Computed values

r2SCAN meta-GGA run on hexagonal BN, complex formed by a N antisite on the B site and a C substitutional on B, at the experimental lattice parameters, charge state -1 (remark: such values missed their lab check, which had only other elements) finished: initial-state B 1s core-level binding energy shift relative to the pristine crystal for an atom 2.0 Å from the defect center = -0.88 eV, initial-state B 1s core-level binding energy shift relative to the pristine crystal for an atom 2.2 Å from the defect center = -1.00 eV, initial-state B 1s BE shift vs. pristine bulk (one atom at 3.2 Å from the defect center, lower-valued of 2 distinct environments there) = -1.23 eV, initial-state chemical shift of the boron 1s binding energy, referenced to the perfect lattice, for the atom with the higher value of 2 distinct kinds lying 3.2 Å from the centre of the defect = -1.07 eV, initial-state B 1s BE shift vs. pristine bulk (one atom at 3.4 Å from the defect center, lower-valued of 2 distinct environments there) = -0.70 eV, initial-state chemical shift of the boron 1s binding energy, referenced to the perfect lattice, for the atom with the higher value of 2 distinct kinds lying 3.4 Å from the centre of the defect = -0.42 eV